We ran r2SCAN+SOC on a neutral Cu vacancy (V_Cu) in Ag₇Cu [P4/mmm] (32-atom supercell) and found that its N(E) within ~0.4 eV of EF is 0.271 states/eV per atom.
When Cd substituting for Sn in ilmenite-type ZnSnO3 [R-3] (1 in 8) is calculated with SOGGA11 (remark: doubtful: it includes the strain energy of another functional's geometry), the energy of substitution is 5.4 eV.
When O substituting for N (O_N) in OsCd₂C₆N₆ [P-31m] (1-in-18 replacement) is calculated with GGA-PBEsol, the energy of substitution is -0.5 eV.
When the (100) surface of Sc3NiZn2 [Cmmm] (11.6 Å film) is calculated with HISS (remark: doubtful: it includes the strain energy of another functional's geometry), the surface energy γ is 1.3 J/m².
We ran HISS on a neutral Si vacancy (site 1 of 2) in Mo2Si3C5 [Cm] (30-atom cell) and found that its N(E) within ~0.4 eV of EF is 0.194 states/eV per atom.
We ran r2SCAN+D3(BJ) on P substituting for S (P_S) (site 1 of 4) in Ga₈TeSe₃S₄ [Pm] (1-in-8 replacement) and found that its a-axis length is 6.450 Å, its lattice parameter b is 3.734 Å, its c-axis length is 15.60 Å, its average of the 3 shortest interatomic distances from the doping site is 2.322 Å and its ΔV_atom/V_atom is -1.064 %.
When B substituting for N (B_N) (next to 3 Hf and 3 Nb) in HfNbN₂ [P-6m2] (1-in-24 replacement) is calculated with GGA-PBEsol (remark: doubtful: two programs disagree under PBEsol), the energy of substitution is 2.2 eV.
We ran CAM-B3LYP on a neutral S-on-Se antisite in CaAl2S2Se2 [Cccm] (56-atom cell) and found that its computed largest gap near EF is 7.107 eV and its computed E_gap (HOMO-LUMO) is 7.107 eV.
When a (100)-oriented Au₄GaSnSb₂ surface [I4/mmm] (14.0 Å thick layer) is calculated with HISS (remark: doubtful), the N(E) within ~0.2 eV of EF is 0.401 states/eV per atom.
When a (010)-oriented Ga₂NP surface [Cm] (5.3 Å thick layer) is calculated with GGA-PBEsol, the surface energy γ is 0.9 J/m².
When Bi substituting for Cd (Bi_Cd) (site 1 of 2) in CdHg₂Te₃ [Pm] (1-in-4 replacement) is calculated with HSE, the computed largest gap near EF is 0.340 eV and the computed E_gap (HOMO-LUMO) is 0.000 eV.
We ran HISS on a (110)-oriented CoPtNi₃ surface [I4mm] (5.5 Å thick layer) (remark: doubtful: it includes the strain energy of another functional's geometry) and found that its surface energy γ is 1.0 J/m².